Relaxed structures from a DFT study of WOCl4 adsorbed on Si-terminated tetragonal WSi2(112) precovered with 14.5 Si per nm²

They can include metastable forms and reference structures, such as a clean host or a free molecule. Learned potentials proposed many of the starting structures, and made any amorphous part.

A slab (Cl4OSi78W25, net moment 0.5 μB), relaxed in rev-vdW-DF2 with the first 48 atoms held:
108
Lattice="12.8777 0 0 -3.2607 9.6582 0 0 0 27.5" pbc="T T F"
Si 3.079 3.092 6
Si 9.518 3.092 6
Si -0.154 6.311 6
Si 6.285 6.311 6
Si 3.051 9.531 6
Si 9.49 9.531 6
Si 5.51 2.3 6.67
Si 11.949 2.3 6.67
Si 2.276 5.519 6.67
Si 8.715 5.519 6.67
Si -0.957 8.739 6.67
Si 5.482 8.739 6.67
W 1.479 1.485 7.322
W 7.918 1.485 7.322
W 4.685 4.705 7.322
W 11.124 4.705 7.322
W 1.451 7.924 7.322
W 7.89 7.924 7.322
Si 3.887 0.671 7.973
Si 10.326 0.671 7.973
Si 0.654 3.89 7.973
Si 7.093 3.89 7.973
Si 3.86 7.109 7.973
Si 10.299 7.109 7.973
Si 3.085 3.098 8.643
Si 9.524 3.098 8.643
Si -0.148 6.317 8.643
Si 6.29 6.317 8.643
Si 3.057 9.537 8.643
Si 9.496 9.537 8.643
W 5.493 2.283 9.294
W 11.932 2.283 9.294
W 2.26 5.503 9.294
W 8.699 5.503 9.294
W -0.973 8.722 9.294
W 5.465 8.722 9.294
Si 1.462 1.468 9.946
Si 7.901 1.468 9.946
Si 4.668 4.688 9.946
Si 11.107 4.688 9.946
Si 1.435 7.907 9.946
Si 7.874 7.907 9.946
Si 3.893 0.676 10.616
Si 10.332 0.676 10.616
Si 0.66 3.896 10.616
Si 7.099 3.896 10.616
Si 3.866 7.115 10.616
Si 10.304 7.115 10.616
W 9.496 9.536 11.244
W 3.087 3.093 11.304
W 9.506 3.082 11.27
W -0.16 6.324 11.296
W 6.292 6.308 11.321
W 3.039 9.512 11.313
Si 5.505 2.26 11.899
Si 11.93 2.284 11.899
Si 2.263 5.501 11.915
Si 8.712 5.498 11.891
Si 5.466 8.733 11.895
Si -1.009 8.722 11.953
Si 7.963 7.988 12.535
Si 1.458 1.485 12.601
Si 4.676 4.696 12.617
Si 7.925 1.448 12.742
Si 11.103 4.688 12.656
Si 1.435 7.93 12.704
W 10.385 0.699 13.226
W 0.643 3.923 13.183
W 7.115 3.866 13.225
W 3.88 0.704 13.286
W 3.899 7.103 13.3
W 10.286 7.106 13.268
Si 9.563 3.108 13.855
Si 6.35 6.234 13.902
Si -0.22 6.31 13.875
Si 3.096 9.562 13.91
Si 2.901 3.033 13.974
Si -0.541 1.96 14.439
Si 5.329 2.571 14.466
Si 8.741 5.454 14.498
Si 2.057 5.726 14.53
Si 5.729 8.765 14.467
Si -1.247 9.009 14.536
Si 8.786 8.685 14.826
Si 4.604 0.348 15.724
Si -0.371 4.188 15.677
Si 4.836 6.053 15.712
Si 9.659 1.472 15.796
Si 7.725 3.226 15.831
Si 10.836 5.991 15.798
Si 3.573 8.064 15.852
Si 3.76 3.972 16.138
Si 7.182 7.197 16.119
Si 0.445 0.692 16.162
Si -0.584 7.747 16.433
Si 2.599 1.766 16.592
Si 1.683 5.041 16.811
Si 5.543 2.468 16.918
Si 8.659 5.341 16.912
Si 5.566 8.983 16.884
Si 11.665 2.28 16.967
Si 1.658 7.367 17.079
W 4.405 0.521 18.269
O 1.895 8.367 18.378
Cl -1.045 8.712 18.394
Cl 6.746 1.139 18.74
Cl 2.574 2.28 18.757
Cl 4.243 0.372 20.609

A slab (Cl4OSi78W25, net moment 0.1 μB), relaxed in rev-vdW-DF2 with the first 48 atoms held:
108
Lattice="12.8777 0 0 -3.2607 9.6582 0 0 0 27.5" pbc="T T F"
Si 3.079 3.092 6
Si 9.518 3.092 6
Si -0.154 6.311 6
Si 6.285 6.311 6
Si 3.051 9.531 6
Si 9.49 9.531 6
Si 5.51 2.3 6.67
Si 11.949 2.3 6.67
Si 2.276 5.519 6.67
Si 8.715 5.519 6.67
Si -0.957 8.739 6.67
Si 5.482 8.739 6.67
W 1.479 1.485 7.322
W 7.918 1.485 7.322
W 4.685 4.705 7.322
W 11.124 4.705 7.322
W 1.451 7.924 7.322
W 7.89 7.924 7.322
Si 3.887 0.671 7.973
Si 10.326 0.671 7.973
Si 0.654 3.89 7.973
Si 7.093 3.89 7.973
Si 3.86 7.109 7.973
Si 10.299 7.109 7.973
Si 3.085 3.098 8.643
Si 9.524 3.098 8.643
Si -0.148 6.317 8.643
Si 6.29 6.317 8.643
Si 3.057 9.537 8.643
Si 9.496 9.537 8.643
W 5.493 2.283 9.294
W 11.932 2.283 9.294
W 2.26 5.503 9.294
W 8.699 5.503 9.294
W -0.973 8.722 9.294
W 5.465 8.722 9.294
Si 1.462 1.468 9.946
Si 7.901 1.468 9.946
Si 4.668 4.688 9.946
Si 11.107 4.688 9.946
Si 1.435 7.907 9.946
Si 7.874 7.907 9.946
Si 3.893 0.676 10.616
Si 10.332 0.676 10.616
Si 0.66 3.896 10.616
Si 7.099 3.896 10.616
Si 3.866 7.115 10.616
Si 10.304 7.115 10.616
W 9.495 9.532 11.238
W 3.081 3.081 11.282
W 9.505 3.09 11.264
W -0.159 6.328 11.296
W 6.288 6.309 11.331
W 3.036 9.516 11.297
Si 5.498 2.256 11.89
Si 11.926 2.286 11.898
Si 2.266 5.487 11.923
Si 8.714 5.502 11.891
Si -1.02 8.742 11.936
Si 5.474 8.72 11.905
Si 1.458 1.48 12.576
Si 4.667 4.698 12.636
Si 7.961 8.004 12.563
Si 7.924 1.464 12.71
Si 11.102 4.683 12.663
Si 1.428 7.935 12.689
W 10.365 0.71 13.208
W 0.645 3.917 13.187
W 7.121 3.866 13.224
W 3.878 0.711 13.322
W 3.865 7.119 13.308
W 10.32 7.102 13.276
Si 9.569 3.119 13.847
Si -0.212 6.261 13.865
Si 6.369 6.256 13.898
Si 3.078 9.543 13.889
Si 2.869 3.042 14.078
Si -0.525 1.888 14.425
Si 5.287 2.65 14.419
Si 8.734 5.489 14.498
Si 2.054 5.736 14.543
Si -0.965 8.724 14.529
Si 5.463 9.036 14.466
Si 8.81 8.751 14.783
Si -0.422 4.142 15.679
Si 4.868 6.068 15.692
Si 2.647 1.314 15.815
Si 9.681 1.495 15.802
Si 7.777 3.279 15.848
Si 4.996 0.393 15.868
Si -2.035 6.045 15.876
Si 3.522 8.021 15.924
Si 7.207 7.263 16.032
Si 0.372 0.628 16.198
Si 3.894 3.976 16.205
Si -0.543 7.796 16.648
Si 1.709 4.78 16.771
Si 5.603 2.499 16.919
Si 8.648 5.405 16.91
Si 5.568 8.987 16.873
Si 11.674 2.262 17.003
Si 1.675 7.066 17.04
O -0.696 8.86 17.934
W 3.819 0.664 18.189
Cl 2.228 2.355 18.559
Cl 2.092 8.294 18.845
Cl 5.856 1.952 19.126
Cl 3.464 0.386 20.52

A slab (Cl4OSi78W25), relaxed in rev-vdW-DF2 with the first 48 atoms held:
108
Lattice="12.8777 0 0 -3.2607 9.6582 0 0 0 27.5" pbc="T T F"
Si 3.079 3.092 6
Si 9.518 3.092 6
Si -0.154 6.311 6
Si 6.285 6.311 6
Si 3.051 9.531 6
Si 9.49 9.531 6
Si 5.51 2.3 6.67
Si 11.949 2.3 6.67
Si 2.276 5.519 6.67
Si 8.715 5.519 6.67
Si -0.957 8.739 6.67
Si 5.482 8.739 6.67
W 1.479 1.485 7.322
W 7.918 1.485 7.322
W 4.685 4.705 7.322
W 11.124 4.705 7.322
W 1.451 7.924 7.322
W 7.89 7.924 7.322
Si 3.887 0.671 7.973
Si 10.326 0.671 7.973
Si 0.654 3.89 7.973
Si 7.093 3.89 7.973
Si 3.86 7.109 7.973
Si 10.299 7.109 7.973
Si 3.085 3.098 8.643
Si 9.524 3.098 8.643
Si -0.148 6.317 8.643
Si 6.29 6.317 8.643
Si 3.057 9.537 8.643
Si 9.496 9.537 8.643
W 5.493 2.283 9.294
W 11.932 2.283 9.294
W 2.26 5.503 9.294
W 8.699 5.503 9.294
W -0.973 8.722 9.294
W 5.465 8.722 9.294
Si 1.462 1.468 9.946
Si 7.901 1.468 9.946
Si 4.668 4.688 9.946
Si 11.107 4.688 9.946
Si 1.435 7.907 9.946
Si 7.874 7.907 9.946
Si 3.893 0.676 10.616
Si 10.332 0.676 10.616
Si 0.66 3.896 10.616
Si 7.099 3.896 10.616
Si 3.866 7.115 10.616
Si 10.304 7.115 10.616
W 9.494 9.533 11.237
W 3.084 3.083 11.292
W 9.506 3.086 11.261
W -0.158 6.328 11.302
W 6.287 6.306 11.329
W 3.029 9.518 11.305
Si 5.495 2.252 11.885
Si 11.931 2.287 11.892
Si 2.266 5.489 11.927
Si 8.713 5.494 11.891
Si -1.02 8.736 11.938
Si 5.474 8.722 11.902
Si 7.958 8.001 12.545
Si 1.465 1.483 12.572
Si 4.662 4.709 12.62
Si 7.933 1.467 12.713
Si 11.106 4.679 12.66
Si 1.421 7.944 12.697
W 10.373 0.706 13.204
W 0.658 3.923 13.196
W 7.125 3.865 13.232
W 3.863 7.125 13.302
W 10.299 7.094 13.261
W 3.854 0.714 13.351
Si 9.588 3.121 13.842
Si -0.224 6.281 13.874
Si 6.347 6.255 13.894
Si 3.105 9.542 13.883
Si 2.812 2.992 14.193
Si -0.525 1.909 14.401
Si 5.26 2.659 14.366
Si 8.688 5.528 14.498
Si 2.039 5.76 14.547
Si -1.125 8.815 14.532
Si 5.479 9.034 14.466
Si 8.768 8.721 14.788
Si -0.414 4.119 15.674
Si 4.851 6.087 15.689
Si 5.011 0.428 15.788
Si 9.701 1.495 15.794
Si 7.854 3.306 15.839
Si 10.837 5.963 15.798
Si 3.522 8.034 15.919
Si 2.664 1.272 15.981
Si 7.189 7.245 16.048
Si 0.353 0.632 16.14
Si 3.893 4.014 16.218
Si -0.586 7.695 16.539
Si 5.71 2.574 16.828
Si 1.693 4.824 16.788
Si 8.676 5.408 16.92
Si 5.558 9.007 16.873
Si 11.679 2.247 17.017
Si 1.643 7.119 17.019
W 3.965 0.769 18.181
O 5.499 1.948 18.372
Cl -1.192 8.605 18.45
Cl 2.229 2.343 18.541
Cl 2.021 8.377 18.836
Cl 3.888 0.773 20.557

A slab (Si78W24), relaxed in rev-vdW-DF2 with the first 48 atoms held:
102
Lattice="12.8777 0 0 -3.2607 9.6582 0 0 0 27.5" pbc="T T F"
Si 3.079 3.092 6
Si 9.518 3.092 6
Si -0.154 6.311 6
Si 6.285 6.311 6
Si 3.051 9.531 6
Si 9.49 9.531 6
Si 5.51 2.3 6.67
Si 11.949 2.3 6.67
Si 2.276 5.519 6.67
Si 8.715 5.519 6.67
Si -0.957 8.739 6.67
Si 5.482 8.739 6.67
W 1.479 1.485 7.322
W 7.918 1.485 7.322
W 4.685 4.705 7.322
W 11.124 4.705 7.322
W 1.451 7.924 7.322
W 7.89 7.924 7.322
Si 3.887 0.671 7.973
Si 10.326 0.671 7.973
Si 0.654 3.89 7.973
Si 7.093 3.89 7.973
Si 3.86 7.109 7.973
Si 10.299 7.109 7.973
Si 3.085 3.098 8.643
Si 9.524 3.098 8.643
Si -0.148 6.317 8.643
Si 6.29 6.317 8.643
Si 3.057 9.537 8.643
Si 9.496 9.537 8.643
W 5.493 2.283 9.294
W 11.932 2.283 9.294
W 2.26 5.503 9.294
W 8.699 5.503 9.294
W -0.973 8.722 9.294
W 5.465 8.722 9.294
Si 1.462 1.468 9.946
Si 7.901 1.468 9.946
Si 4.668 4.688 9.946
Si 11.107 4.688 9.946
Si 1.435 7.907 9.946
Si 7.874 7.907 9.946
Si 3.893 0.676 10.616
Si 10.332 0.676 10.616
Si 0.66 3.896 10.616
Si 7.099 3.896 10.616
Si 3.866 7.115 10.616
Si 10.304 7.115 10.616
W 9.49 9.535 11.23
W 3.085 3.095 11.3
W 9.511 3.077 11.255
W -0.152 6.332 11.318
W 6.285 6.316 11.321
W 3.041 9.513 11.319
Si 5.501 2.256 11.9
Si 11.918 2.276 11.907
Si 2.264 5.505 11.915
Si 8.717 5.495 11.885
Si -1.016 8.74 11.944
Si 5.468 8.712 11.919
Si 7.952 7.998 12.549
Si 1.447 1.492 12.572
Si 4.69 4.697 12.631
Si 7.913 1.453 12.7
Si 11.1 4.668 12.653
Si 1.436 7.95 12.694
W 10.361 0.695 13.229
W 0.657 3.917 13.18
W 7.133 3.872 13.195
W 10.301 7.089 13.233
W 3.857 0.729 13.271
W 3.862 7.104 13.322
Si 9.563 3.112 13.844
Si 6.34 6.249 13.913
Si -0.195 6.256 13.885
Si 2.975 3.104 13.975
Si 2.961 9.5 14.012
Si -0.51 1.896 14.444
Si 5.417 2.575 14.499
Si 2.242 5.534 14.525
Si 8.692 5.523 14.468
Si -1.182 8.864 14.485
Si 5.361 9.068 14.482
Si 8.799 8.721 14.763
Si 2.725 1.377 15.691
Si -0.358 4.143 15.677
Si 10.853 5.934 15.747
Si 4.88 5.967 15.739
Si 9.711 1.464 15.793
Si 7.787 3.28 15.795
Si 7.23 7.243 16.038
Si -0.173 7.456 16.055
Si 3.564 7.857 16.076
Si 4.84 0.354 16.169
Si 0.483 0.579 16.175
Si 3.774 3.889 16.304
Si 1.694 5.131 16.804
Si 5.676 2.492 16.931
Si 8.676 5.398 16.891
Si 5.598 8.946 16.875
Si 11.751 2.241 16.98
Si 1.69 7.53 17.513
